Crystal & Symmetry & Case & Functional & Remark & Result \\
\hline
tetragonal Rb$_{2}$SeF$_{4}$Br$_{2}$ & I4/mmm, no. 139 & - & PBEsol & without LO-TO splitting & highest Γ-point phonon frequency 483 1/cm \\
HfHgTe2 & R-3m & - & PBEsol & without LO-TO splitting & highest Γ-point phonon frequency 183 1/cm \\
orthorhombic Si$_{2}$Ge$_{3}$C & Imm2, no. 44 & - & HSE06 & - & formation energy 0.32 eV per atom \\
monoclinic tin niobate (SnNb$_{2}$O$_{6}$) & C2/c, no. 15 & (001)-plane biaxial strain: -4.5% & r²SCAN & without LO-TO splitting & highest Γ-point phonon frequency 921 1/cm \\
AgZnSH & R-3m & - & PBEsol & - & average volume per atom 14.7 Å³ per atom \\
monoclinic Au$_{2}$Al & C2/m, no. 12 & - & N12 & - & average volume per atom 16.8 Å³ per atom \\
monoclinic Cd$_{2}$Zn$_{4}$SOTe$_{4}$ & C2, no. 5 & - & r²SCAN & - & formation energy -0.65 eV per atom \\
VPd3 & Pm-3m & - & r²SCAN & not the ground state & unit cell dimension a 3.877 Å; mass per unit volume 10.55 g cm⁻³; average nearest-neighbor distance 2.741 Å; shortest bond length from Pd to its first coordination sphere 2.741 Å; maximum first-shell Pd–neighbour separation r$_{max}$ 2.741 Å \\
cubic Co$_{2}$AlSi & Fm$\bar{3}$m, no. 225 & (110)-plane biaxial strain: +1.6% & HISS & without LO-TO splitting & highest Γ-point phonon frequency 382 1/cm \\
monoclinic Cd$_{3}$Zn$_{2}$Se$_{3}$STe & Cm, no. 8 & uniaxial ε_[010] = +2%, ε$_{⊥}$ = 0 & HSE06 & - & minimum optical phonon frequency ω$_{min}$ at the Γ point (imaginary modes negative) 37.25 1/cm \\
tetragonal Li$_{2}$BaSnO$_{4}$ & I$\bar{4}$2m, no. 121 & - & r²SCAN & - & average volume per atom 14.0 Å³ per atom \\
1T-hafnium disulfide & - & (0001)-plane biaxial strain: +1.5% & LDA & - & ΔE vs. the undeformed cell 5.186 meV/atom; average in-plane stress (tensile positive) 2.629 GPa \\